Calculations on Si5Ge3Sn2 (R3m) with DFT (PBEsol) yield a frequency of the lowest Γ-point optical mode (negative values denote imaginary frequencies) of 39.19 cm-1.
With hybrid DFT (HSE06), we obtain for Zr2C (P-31m) (remark: doubtful: it includes the strain energy of another functional's geometry) a formation enthalpy of -0.63 eV/atom.
Calculations on Sc3CoIn2 (P4/mmm) ((110) biaxial strain, ε = +2.4%) with hybrid DFT (HSE06) yield a calculated bandgap of 0.00 eV.
Calculations on LaRuCo2 (C2/m) with hybrid DFT (HSE06) (remark: doubtful) yield a volume per atom of 19.6 Å³/atom.